First-principles data

| formula | system | method | remark | energy of the heaped or upright form relative to the flat-lying form [eV] |
|---|---|---|---|---|
| Nb_4 on α-Al₂O₃(0001) with 15.3 μ-OH per nm² (hydroxylated surface) | no reaction with the surface | HSE06+D3(BJ)//r2SCAN+rVV10 | the same calculation in r2SCAN+rVV10 missed its lab check; may include a change of the surface itself; rests on an intact structure that is metastable against reacting with the surface | 0.03 |
| 4-atom Nb cluster on clean beta-phase Si₃N₄(0001) | no reaction with the surface | DFT-PBEsol | the same calculation in r2SCAN+rVV10 missed its lab check; an atom lies within the surface; the surface is metastable, as it has a lower form | -0.97 |
| Pd_2 cluster on the clean GaAs(110) surface | no reaction with the surface | r2SCAN+rVV10 | this method missed its lab check; an atom lies within the surface | 0.69 |
| W2 cluster adsorbed on graphene | no reaction with the surface | r2SCAN+rVV10 | this method missed its lab check | 0.03 |
| a 5-atom Co cluster on bare hexagonal La2O3(0001) | unreacted with the surface | r2SCAN+rVV10 | this method missed its lab check | -0.30 |
| 3-atom Re cluster on single-layer hexagonal BN | no reaction with the surface | rev-vdW-DF2 | the same calculation in r2SCAN+rVV10 missed its lab check; the flat form may be barely stable, or a saddle; the flat form isn't level | -0.51 |
| 5-atom Bi cluster on H-terminated Ru(0001), H in fcc sites at full monolayer coverage | no reaction with the surface | RPBE | the same calculation in r2SCAN+rVV10 missed its lab check; a larger cell may hold a lower, longer shape | 0.28 |
| Au_2 on ML 1T-PtSe₂ | no reaction with the surface | HSE06+D3(BJ)//r2SCAN+rVV10 | the same calculation in r2SCAN+rVV10 missed its lab check | 0.02 |
| In_5 cluster on the clean TiC(100) surface | no reaction with the surface | DFT-PBEsol | the same calculation in r2SCAN+rVV10 missed its lab check; a larger cell may hold a lower, longer shape | 0.38 |
| 2-atom Re nanocluster on the CH₃-capped Si(111) surface, one CH₃ per top Si atom | no reaction with the surface | HSE06+D3(BJ)//r2SCAN+rVV10 | the same calculation in r2SCAN+rVV10 missed its lab check; rests on an intact structure that is metastable against reacting with the surface | -0.12 |
| a 4-atom Nb cluster on bare AlN(10-10) | unreacted with the surface | HSE06+D3(BJ)//r2SCAN+rVV10 | the same calculation in r2SCAN+rVV10 missed its lab check; the flat form isn't level | 1.30 |
| a 4-atom Zn cluster on bare MgO(100) | unreacted with the surface | rev-vdW-DF2 | the same calculation in r2SCAN+rVV10 missed its lab check | -0.25 |
| Mg_2 cluster on monolayer MoTe₂ | no reaction with the surface | r2SCAN+rVV10 | this method missed its lab check | 0.29 |
| cluster of 6 Ag atoms on W(110) precovered with 0.5 ML of O at threefold sites in a (2×1) pattern | no reaction with the surface | DFT-PBEsol | the same calculation in r2SCAN+rVV10 missed its lab check; a larger cell may hold a lower, longer shape; the flat form isn't level | -0.05 |
| Au_3 cluster on the clean RuAl(110) surface | no reaction with the surface | RPBE | the same calculation in r2SCAN+rVV10 missed its lab check | 0.65 |
| ZnO(10-10)-supported Ni_6 (clean surface, wurtzite phase) | no reaction with the surface | r2SCAN+rVV10 | this method missed its lab check | 0.14 |
| Sn5 cluster on Ag(111) | no reaction with the surface | DFT-PBEsol | the same calculation in r2SCAN+rVV10 missed its lab check | 0.78 |
| 3-atom Co nanocluster on a bare rutile TiO₂(110) support | no reaction with the surface | rev-vdW-DF2 | the same calculation in r2SCAN+rVV10 missed its lab check; an atom lies within the surface; the lowest form lies wholly beneath the top layer; the two forms lie at unlike depths, so it's no preference of shape; another search's cluster is lower in this method; depends on the slab's thickness | 0.29 |
| a 6-atom In cluster on bare Ge(100), with buckled dimers (p(2×2)) | unreacted with the surface | r2SCAN+rVV10 | this method missed its lab check; the flat form isn't level | 0.68 |
| a 5-atom Mo cluster on bare α-MoO3(010) | unreacted with the surface | r2SCAN+rVV10 | this method missed its lab check; an atom lies within the surface; a larger cell may hold a lower, longer shape | -0.35 |
| Mn_4 cluster on monolayer MoSe₂ | no reaction with the surface | rev-vdW-DF2 | the same calculation in r2SCAN+rVV10 missed its lab check | -0.39 |
| adsorbed Fe cluster of size n = 5 on an isolated MoS₂ monolayer with a 1/16 fraction of S vacancies in its top S plane | no reaction with the surface | DFT-PBEsol | the same calculation in r2SCAN+rVV10 missed its lab check; the flat form isn't level | -1.13 |
| a 5-atom Au cluster on bare RuO2(110) | unreacted with the surface | DFT-PBEsol | the same calculation in r2SCAN+rVV10 missed its lab check; the slab's magnetism may be an artefact | -0.20 |
| Mn_3 cluster on the clean ZrN(100) surface | no reaction with the surface | RPBE | the same calculation in r2SCAN+rVV10 missed its lab check; the program warned about an electronic state; its magnetic state differs between methods | -0.13 |
| Nb6 cluster on Mo(110) | no reaction with the surface | DFT-PBEsol | the same calculation in r2SCAN+rVV10 missed its lab check | 1.62 |
| Pt_6 cluster on the clean NiAl(110) surface | no reaction with the surface | RPBE | the same calculation in r2SCAN+rVV10 missed its lab check; a larger cell may hold a lower, longer shape | 0.76 |
| 5-atom Ru cluster on hydroxylated monoclinic HfO₂(-111), with 2.3 terminal OH and 2.3 bridging OH per nm² | no reaction with the surface | DFT-PBEsol | the same calculation in r2SCAN+rVV10 missed its lab check; rests on an intact structure that is metastable against reacting with the surface; the flat form isn't level | -0.82 |
| Zn 6-atom cluster supported on TiN(111) with a complete O layer occupying the next layer of N sites | no reaction with the surface | r2SCAN+rVV10 | this method missed its lab check; a larger cell may hold a lower, longer shape; an idealized termination | -0.07 |
| Nb5 cluster on Al(111) | no reaction with the surface | RPBE | the same calculation in r2SCAN+rVV10 missed its lab check; rests on an intact structure that is metastable against reacting with the surface | 0.19 |
| Nb_3 cluster on the clean GaN(10-10) surface | no reaction with the surface | r2SCAN+rVV10 | this method missed its lab check; the flat form isn't level | 1.50 |
| Sn3 cluster on Rh(111) | no reaction with the surface | r2SCAN+rVV10 | this method missed its lab check; the program warned about an electronic state; the slab's magnetism may be an artefact | 2.44 |
| Zn2 cluster on Ta(110) | no reaction with the surface | DFT-PBEsol | the same calculation in r2SCAN+rVV10 missed its lab check | 1.29 |